Simulation summary

## bare (100)-oriented ZrN surface, ordered monolayer of the thiol C8H18S (R-SH → RS* + ½ H2, R = octyl), 3.18 molecules per nm², 1 per cell
r2SCAN+rVV10 on rev-vdW-DF2 geometries results
remark: this kind of calculation missed its lab check; such changes were mostly too negative
ΔWF upon coating: 1.01 eV

## the reaction Al(C2H5)3* → Al(C2H5)2* + C2H5* on Al/Rh-terminated RhAl(110) precovered with 3.0 PF3 per nm², 1.01 nm² cell
harmonic transition-state theory on r2SCAN+rVV10//rev-vdW-DF2 results
remark: the same calculation in rev-vdW-DF2 missed its lab check on clean surfaces' barriers; the layer rearranges into a higher form than its reference, and a lower one may exist; may be too fast, as any rise to the separated fragments isn't counted
log₁₀ of the reaction probability per gas-surface collision at 300 °C, without blocking by the layer: 0.0

## α-cristobalite SiO2(101) with 4.9 single silanols per nm², band of the symmetric Al-O stretch of OH bonded to Al (mixed with the Al-O stretch of O bonded to Al and Si; bend of OH bonded to Al; one mode per cell) at the reacting site before the step Al-O-H* + Hf(NMe2)4 → Al-O-Hf(NMe2)3* + HNMe2 (earlier: AlMe3 monomer binds at O-H and loses Me as CH4, then H2O replaces the grafted group's Me with OH, releasing CH4 (twice)), 1.6 nm² cell
rev-vdW-DF2 results
remark: not checked against measurements; less sure, as it couples to atoms that were held
per-cell infrared absorption intensity for light polarized normal to the surface: 33 km/mol

## gas-phase oxidative addition Ru(CH3)Cp(CO) + CH3CH2I → Ru(C2H5)(CH3)CpI(CO)
PW6B95-D3(BJ)//ωB97X-D3(BJ) results
remark: the same calculation in ωB97M-V missed its lab check on activation energies; backside and radical paths weren't searched
enthalpy of the singlet transition state relative to the separated reactants at 298 K: 30.5 kJ mol⁻¹

## CuInP2S6-type monolayer of CuGaP2Se6, in a form with no polar shift, on its own relaxed lattice
DFT (PBEsol) results
remark: not checked against measurements
total-energy difference E_tot − E_tot(polar): 7.08 meV per 10-atom cell

## reaction AlI* + H* → Al* + HI* on Al/Cu-terminated θ-CuAl2(101)
harmonic transition-state theory on optB88-vdW//rev-vdW-DF2 results
remark: the same calculation in rev-vdW-DF2 missed its lab check on barriers; only an estimate, as no saddle converged
log10 of the forward rate constant in s⁻¹ at 200 °C, per site at unit coverages: -5.5
log10 of the forward rate constant in s⁻¹ at 300 °C, per site at unit coverages: -2.1
log10 of the forward rate constant in s⁻¹ at 400 °C, per site at unit coverages: 0.2
base-10 logarithm of the per-site reverse rate constant in s⁻¹ at 300 °C and unit coverages: 10.2

## carbon [Fd-3m, #227], substitutional sulfur atom, charge -1, spin 1/2, about C2v symmetry, nucleus: S with 4 C at 1.71 to 1.80 Å, part of the defect and with the most spin
HSE06 hybrid DFT results
remark: probably depends on the cell's size; the isotropic part lacks core polarization
isotropic component of the sulfur-33 hyperfine interaction: 20.4 MHz
³³S anisotropic hf interaction constant b (A_parallel = a_iso + 2b): 25.5 MHz

## cubic yttrium sesquioxide [Ia-3, #206], complex formed by a vacant oxygen site and a vacant yttrium site, charge -2, spin 1/2, on the Y site with 6 O at a mean 2.28 Å, about C1 symmetry, nucleus: O with 4 Y at 2.25 to 2.30 Å, 6.26 Å from the atom with the most spin
HSE06 hybrid DFT results
site-projected net spin of p character (PAW sphere): 0.007 electrons

## gaseous MnOF2, name: difluorooxomanganese
G0W0@ωB97X-D3(BJ)//ωB97X-D3(BJ) results
remark: not checked against measurements
binding energy of occupied level 13, counted from the highest, with levels of like energy grouped: 17.3 eV
binding energy of occupied level 14, counted from the highest, with levels of like energy grouped: 30.2 eV
binding energy of occupied level 15, counted from the highest, with levels of like energy grouped: 36.4 eV

## otherwise H-covered Si(001)-2×1, band of the antisymmetric Si-C stretch of C bonded to four Si (mixed with the rock of SiH3 bonded to C; the higher in wavenumber of 2 such; 2 modes per cell) at the reacting site after the step Si2H6(g) → SiH3* + SiH3* (at the two atoms of one dimer (bare Si and bare C)), 2.4 nm² cell
rev-vdW-DF2 results
remark: not checked against measurements; the product may have lower forms
per-cell infrared absorption intensity for light polarized normal to the surface: 7.5 km/mol

## elementary step N2O* → N2* + O* on Ru(0001) precovered with 1.9 cyclopentadienyl groups per nm², 1.59 nm² cell
RPBE//rev-vdW-DF2 results
remark: not checked against measurements
energy of reaction with all species adsorbed separately: -2.72 eV

## anatase titanium(IV) oxide [I41/amd, #141], cobalt substitutional on titanium, net spin 4 μB at charge -1 and 3 μB at charge -2
HSE06 hybrid DFT results
remark: such barriers missed their lab check, and real ones can be far lower
electron capture barrier E_b (classical, CCD, initial charge state q = -1): 0.08 eV
Marcus barrier for electron capture in charge state -1: 0.07 eV

## the aqueous cleavage of the Si-H bond of SiF3-H by acid hydrolysis with H3O⁺, 3 further explicit waters, etchant at 1 mol/L, associative path
ωB97M-V/SMD//B3LYP-D4 results
remark: this method missed its lab check; probably too high, as the hydronium must stay beside the bond
Gibbs energy change ΔG for forming the prereaction complex from the separated reactants at 25 °C: 35.3 kJ mol⁻¹
Gibbs energy of the first transition state relative to the separated reactants (2 Si-O bonds form and H transfer, 25 °C): 86.9 kJ/mol
ΔG(INT) vs. separated reactants (adduct, 25 °C): 60.9 kJ mol⁻¹
free energy of the second transition state (Si–H bond breaking and hydrogen transfer) with respect to the isolated reactants at 25 °C: 105.3 kJ mol⁻¹
ΔG_PC relative to isolated reactants (T = 25 °C): -40.3 kJ mol⁻¹

## Pt2Al3 [P-3m1, #164], freestanding [0001]-oriented nanowire, 0.44 nm in diameter,, 5 atoms per repeat, as Al3Pt2, 300 K, current along the wire
PBEsol + non-self-consistent spin-orbit coupling on rescaled r2SCAN geometries results
remark: not checked against measurements
G_ball: 1.00 G₀
Sharvin conductance per unit area: 0.507 ×10¹⁵ S/m²
specific ballistic conductance (G/A) divided by its bulk value: 1.66
bulk-normalized conductivity (CRTA, same τ as bulk): 1.96

## the aqueous cleavage of the Si-P bond of Si(OH)3-PH2 (a cluster model of phosphorus-doped silicon) by F⁻, 3 further explicit waters, etchant at 1 mol/L, associative path
ωB97M-V/SMD//B3LYP-D4 results
remark: this method missed its lab check
contribution of the gas-phase electronic energy to Δ‡G at T = 25 °C: -121.6 kJ mol⁻¹
contribution of implicit solvation to the free energy of activation at 25 °C: 81.5 kJ mol⁻¹
vibrational zero-point term in the activation Gibbs energy at T = 25 °C: 15.2 kJ mol⁻¹
thermal enthalpy term in the activation free energy at 25 °C: -3.9 kJ mol⁻¹
−TΔS‡ at 25 °C: 62.8 kJ mol⁻¹

## gas-phase protolysis Cu(hfac)(vtms) + N2H4 → Cu(NH2NH)(vtms) + Hhfac, Hhfac: hexafluoroacetylacetone (enol), hfac: hexafluoroacetylacetonate, vtms: vinyltrimethylsilane, SiC5H12
collision-limit rate theory on PW6B95-D3(BJ)//ωB97X-D3(BJ) results
remark: the same calculation in ωB97M-V missed its lab check on rates; no saddle was found, and the real rate may be far lower
common logarithm of an upper bound on the second-order rate coefficient in cm³ molecule⁻¹ s⁻¹ at 100 °C in the infinite-pressure limit: -30.6
common logarithm of an upper bound on the second-order rate coefficient in cm³ molecule⁻¹ s⁻¹ at 200 °C in the infinite-pressure limit: -25.7
common logarithm of an upper bound on the second-order rate coefficient in cm³ molecule⁻¹ s⁻¹ at 300 °C in the infinite-pressure limit: -22.6
common logarithm of an upper bound on the second-order rate coefficient in cm³ molecule⁻¹ s⁻¹ at 400 °C in the infinite-pressure limit: -20.3

## amorphous-phase Zr2Al2O7, reaction Al-O + HCl → Al-Cl + H-O of one molecule with one Al-O bond, at one 1.81 Å bond picked as typical, with the attacked Al bonded to 5 O, and the leaving O to 1 Al and 2 Zr at angles of 101° and 125° to the bond
r2SCAN+rVV10 results
remark: this method missed its lab check on reaction energies; a learned potential made the glass; other bonds change too; the search is unsure in glasses with a metal; the molecule falls apart with no barrier; the attacked bond doesn't fully break
Δ_rE relative to the infinitely separated molecule and glass, negative if exoergic: 1.60 eV

## CH3OH* dissociation to CH3O* and H* on Ir(211) with 1.6 preadsorbed methylcyclopentadienyl groups per nm², 1.82 nm² cell
r2SCAN+rVV10//rev-vdW-DF2 results
remark: the same calculation in rev-vdW-DF2 missed its lab check on clean surfaces' barriers
barrier height from the adsorbed reactant to the transition state: 0.50 eV
reverse barrier referenced to the products adsorbed separately: 1.37 eV

## wurtzite ZnO with Li on 16.7% of the cation sites and Ga on 16.7% of the cation sites, stress-free, one quasi-random Zn32Li8Ga8O48 cell, single domain
DFT-LDA results
remark: not checked against measurements
stress-form piezoelectric constant (e33): 1.33 C/m²
stress-form piezoelectric constant (e31): -0.60 C/m²
stress-form piezoelectric constant (e15): -0.52 C/m²
effective thin-film piezoelectric coefficient e31,f: -1.26 C/m²

## intermediate of the gas-phase silylation Ir(hfac)(CO)2 + SiH4 → Ir(SiH3)(CO)2 + Hhfac, singlet, whose only reacting bonds are the old Ir-O and the new Ir-Si; Hhfac: hexafluoroacetylacetone (enol), hfac: hexafluoroacetylacetonate
PBE0-D3(BJ)//ωB97X-D3(BJ) results
remark: not checked against measurements
H − H(separated reactants) at 298 K: -37.2 kJ mol⁻¹

## bare monoclinic HfO2(001), surface Hf atom (bonded to 5 O, and to N of the adsorbate; 0.9 Å below the adsorbate-free surface's top heavy atom) beside intact adsorbed N2, coverage 0.95 per nm²
HSE06 ΔSCF on r2SCAN+rVV10 geometries results
remark: its lab check passed, but had no case like this; the surface is metastable, as it has a lower form; its calibration, in a metal, may not carry over; less sure for a transition metal in a compound
Hf 4f7/2 binding energy (referenced to the vacuum level of the adsorbate-free surface, calibrated to one measured line): 22.24 eV

## monoclinic zirconium(IV) oxide [P21/c, #14], complex formed by a gallium substitutional on zirconium and a scandium substitutional on zirconium, charge -1, spin 1/2, about C1 symmetry, nucleus: Zr with 7 O at 2.05 to 2.27 Å, 3.68 Å from the atom with the most spin
r2SCAN on HSE06 geometries results
remark: this charge is never the stable one
quadrupolar coupling constant of ⁹¹Zr: -24.3 MHz
spin-up minus spin-down electron count in the atom's Voronoi cell: -0.002 electrons

## amorphous In-Ga-Zn oxide (In:Ga:Zn = 3:2:1), H atom (of a hydroxyl; nearest O at 0.980 and 2.06 Å; its O has Ga at 1.96 Å (which has 4 O), Zn at 2.07 Å (4 O), Ga at 2.09 Å (4 O)) at interstitial H (charge -1; as a hydroxyl; nearest metals Ga at 2.3 Å, Ga at 2.6 Å, Zn at 2.6 Å, Ga at 2.7 Å and In at 2.9 Å)
LAK on r2SCAN geometries results
remark: such values missed their lab check, which had only other elements; a learned potential made the glass; it may ionize in a larger cell; metals trap two of the electrons, and in HSE06 such forms are almost never as stable as charge +1
²H NMR quadrupolar coupling parameter C_Q: 0.251 MHz
quadrupolar asymmetry parameter η_Q: 0.05

## Al(CH3)2Cl* → Al(CH3)2* + Cl* step on Al-terminated Al3Ti(110) at a N(CH3)2 precoverage of 3.6 nm⁻², 1.4 nm² cell
harmonic transition-state theory on rev-vdW-DF2 results
remark: this method missed its lab check on clean surfaces' barriers; the layer rearranges into a higher form than its reference, and a lower one may exist; any barrier to entering the layer is left out; may be too fast, as any rise to the separated fragments isn't counted
log₁₀ of the reaction probability per gas-surface collision at 300 °C, without blocking by the layer: -5.4